Within HSE06, a neutral Y-on-Ru antisite (site 1 of 2) in Y3RuO6 [R-3] (40-atom cell, from the pure elements) (remark: doubtful: it includes the strain energy of another functional's geometry) is found to have a formation energy of -2.5 eV.
Within N12, SnZn2HgS4 [P-42m] (remark: doubtful: the gap is so narrow that the bands may be crossed or inverted) is found to have a calculated band gap of 0.1 eV.
Within TM, Zr substituting for Au in B11 TiAu [P4/nmm] (1 in 16) is found to have a density of states within about 0.4 eV of the Fermi level of 0.722 states/eV per atom.
Within PET-MAD-S 1.6 (machine-learned potential), Mg8Pt4Pd2ZnIn [P2/m] is found to have a shear modulus (Hill average) of 27.50 GPa, a Young's modulus (Hill average) of 74.98 GPa, a highest zone-centre vibration of the computed cell of 313.7 cm⁻¹, an energy of mixing from Mg4Pt2PdIn and Mg4Pt2PdZn in the R-3m structure of 1.454 meV/atom, a Poisson's ratio (Hill average) of 0.363 and a longitudinal speed of sound in a polycrystal of 3.834 km/s.
Within r²SCAN, SrPd3CuAg [P6_3/mmc] is found to have a volume of 19 Å³ per atom.
Within r²SCAN+rVV10, neutral V(Cd) (site 4 of 6) in Cd3SeTe2 [Cm] (36-atom cell, μi = μi(pure element)) (remark: doubtful) is found to have a formation energy of 3.0 eV.
A sheet of Mo2ReSe6 [Cm] (1 layer) was studied in HSE06+D3(BJ), where its density of states within about 0.2 eV of the Fermi level equals 0.289 states/eV per atom.
Within r²SCAN+rVV10, P(Se) (site 1 of 3) in Zn7S4Se3 [R3m] (1/9 substitution) is found to have a substitution energy of 2.0 eV.
The (010) surface of SnBiSe3 [P21/m] (8.1 Å film) was studied in HSE06, where its electron affinity equals 3.9 eV.
Neutral Si(Mo) (site 2 of 4) in W2Mo4C5Si [P3m1] (48-atom cell, μi = μi(pure element)) was studied in PBEsol, where its formation energy equals 3.6 eV.
A (100)-oriented surface of Ni2MnGa [I4/mmm] (thickness t = 5.6 Å) was studied in PBEsol, where its mean distance to the nearest neighbour equals 2.441 Å, its distance between the film's outermost nuclei equals 3.941 Å and its shortest distance between two atoms equals 2.360 Å.
A (101)-oriented surface of Ba5Ca [P4/mmm] (thickness t = 13.7 Å) was studied in r²SCAN, where its mean distance to the nearest neighbour equals 4.218 Å, its distance between the film's outermost nuclei equals 12.68 Å and its shortest distance between two atoms equals 4.097 Å.